With r²SCAN, we obtain for neutral O at an interstitial site in trigonal HgSb₂ (No. 164) (27-atom cell) a DOS within ~0.4 eV of E_F of 0.271 states/eV per atom.
With r2SCAN+SOC, we obtain for a neutral Mg-on-Pd antisite in hexagonal Mg₃Pd₂AuGa₃ (No. 189) (27-atom cell) (remark: doubtful) a DOS within ~0.4 eV of E_F of 0.282 states/eV per atom.
Calculations on a neutral Sc-on-La antisite (site 2 of 2) in tetragonal La₃Y₁₂Sc (No. 123) (32-atom cell) with r²SCAN yield a DOS within ~0.4 eV of E_F of 1.622 states/eV per atom.
With r²SCAN, we obtain for a neutral Zr vacancy (site 2 of 3) in Sc3Zr5N8 (R-3m) (32-atom cell) a DOS within ~0.4 eV of E_F of 0.211 states/eV per atom.
With HISS, we obtain for tetragonal ScTiAg₄ (No. 123) a DOS within ~0.4 eV of E_F of 0.284 states/eV per atom, a spin polarization around the Fermi energy of -3.62 % and a maximum atom-resolved spin moment of 1.052 μ_B.
With SOGGA, we obtain for Li at the Cu position in tetragonal ZrCuGaGe (No. 129) (1 in 8) a DOS within ~0.4 eV of E_F of 0.461 states/eV per atom.
With HSE, we obtain for TbCu4In (F-43m) a DOS within ~0.4 eV of E_F of 0.126 states/eV per atom, a spin polarization around the Fermi energy of -7.05 % and a maximum atom-resolved spin moment of 6.046 μ_B.
With GGA-PBEsol, we obtain for neutral C at an interstitial site in cubic NbIr₇ (No. 225) (32-atom cell) a DOS within ~0.4 eV of E_F of 0.718 states/eV per atom.
Calculations on In at the Si position in tetragonal SrPdAuSi₂ (No. 119) (1 in 10) with vdW-DF2 yield a DOS within ~0.4 eV of E_F of 0.462 states/eV per atom.
Calculations on Mn at the Pd position in tetragonal PtPdCu₆ (No. 123) (1 in 4) with r²SCAN yield a DOS within ~0.4 eV of E_F of 0.339 states/eV per atom, a spin polarization around the Fermi energy of -7.58 %, a net μ_spin per cell of 4.723 μ_B and a maximum atom-resolved spin moment of 4.123 μ_B.
Calculations on hexagonal PtCu₆Zn (No. 187) with HISS yield a DOS within ~0.4 eV of E_F of 0.244 states/eV per atom.
Calculations on a neutral Co monovacancy in tetragonal YCoSb₂ (No. 129) (32-atom cell) with GGA-PBEsol yield a DOS within ~0.4 eV of E_F of 0.599 states/eV per atom, a spin polarization around the Fermi energy of -4.51 %, a net μ_spin per cell of 4.846 μ_B and a maximum atom-resolved spin moment of 0.873 μ_B.
With HSE, we obtain for Sc at the Ag position in rhombohedral AgInSe₂ (No. 166) (25% Sc) a DOS within ~0.4 eV of E_F of 0.207 states/eV per atom.
With MS-PBEl, we obtain for tetragonal Ti₃Ir₄In (No. 123) a DOS within ~0.4 eV of E_F of 0.564 states/eV per atom.
With r2SCAN+rVV10, we obtain for Nb4NiAs (P4/mcc) a DOS within ~0.4 eV of E_F of 0.801 states/eV per atom.
Calculations on SrMo6PS7 (R-3) (far pair) with HSEsol yield a DOS within ~0.4 eV of E_F of 0.320 states/eV per atom.
With GGA-PBEsol, we obtain for a neutral Al vacancy in ZrTa2AlC2 (P63/mmc) (48-atom cell) (remark: doubtful: the average over energy may be far from the value at the Fermi level itself, and can even change the other way) a DOS within ~0.4 eV of E_F of 0.347 states/eV per atom.
Calculations on a neutral Mg monovacancy in cubic MgLa₂Zn (No. 225) (32-atom cell) with HSE yield a DOS within ~0.4 eV of E_F of 0.847 states/eV per atom.
With GGA-PBEsol, we obtain for a neutral Sr self-interstitial in trigonal SrRuIrO₆ (No. 149) (27-atom cell) (remark: doubtful: the moment doesn't fit the electron count, so bands are partly filled on this k-mesh) a DOS within ~0.4 eV of E_F of 0.579 states/eV per atom, a spin polarization around the Fermi energy of 5.78 %, a net μ_spin per cell of 4.72 μ_B and a maximum atom-resolved spin moment of 0.875 μ_B.
With HSE, we obtain for tetragonal MgY₂Al (No. 123) a DOS within ~0.4 eV of E_F of 0.556 states/eV per atom.
Calculations on SnGe2Si5 (P3m1) with DFT-LDA yield a DOS within ~0.4 eV of E_F of 0.119 states/eV per atom.
With DFT-LDA, we obtain for cubic Mn₃FeAu₈Zn₄ (No. 221) a DOS within ~0.4 eV of E_F of 0.521 states/eV per atom, a spin polarization around the Fermi energy of -42.76 %, a maximum atom-resolved spin moment of 3.569 μ_B, a spin-orbit-induced magnetic anisotropy energy (positive for an easy axis) of 0.000 meV/atom, a MAE per unit volume (positive for easy-axis anisotropy) of 0.000 MJ/m³ and a m_L (most magnetic element) of -0.018 μ_B.
With OFR2, we obtain for a neutral Ge vacancy (9-fold site) in TiTaGe (P31m) (27-atom cell) a DOS within ~0.4 eV of E_F of 0.615 states/eV per atom.
Calculations on tetragonal VSiTe (No. 129) with optPBE-vdW yield a DOS within ~0.4 eV of E_F of 0.639 states/eV per atom.
With HSE, we obtain for W at the Mo position in rhombohedral V₂Mo₂Al₃ (No. 166) (1 in 8) a DOS within ~0.4 eV of E_F of 0.472 states/eV per atom.
Calculations on Cu at the In position in cubic Pd₃In (No. 221) (25% Cu) with HSE12s yield a DOS within ~0.4 eV of E_F of 0.539 states/eV per atom.
With r²SCAN, we obtain for cubic Nb₁₂CuPb₃ (No. 202) a DOS within ~0.4 eV of E_F of 1.209 states/eV per atom and a Nb₃Cu–Nb₃Pb mixing energy (Pm3̄n endmembers as reference) of 33.96 meV/atom.
With DFT-LDA, we obtain for Sn substituting for Si (site 2 of 3) in Y2RuIr3Si4 (P-4m2) (1 in 16) a DOS within ~0.4 eV of E_F of 0.501 states/eV per atom.
Calculations on Al at the Pt position in MnP-type PtSi (1 in 16) with r2SCAN+rVV10 (remark: doubtful) yield a DOS within ~0.4 eV of E_F of 0.239 states/eV per atom.
Calculations on Sn at the Cu position in cubic Pt₇Cu (No. 225) (12.5% Sn) with GGA-PBEsol yield a DOS within ~0.4 eV of E_F of 1.111 states/eV per atom.
With DFT-LDA, we obtain for tetragonal La₆YS₈ (No. 139) a DOS within ~0.4 eV of E_F of 0.411 states/eV per atom.
Calculations on Sn at the Ta position in tetragonal TaW₂Mo₃ (No. 123) (1 in 4) with r2SCAN-L yield a DOS within ~0.4 eV of E_F of 0.551 states/eV per atom.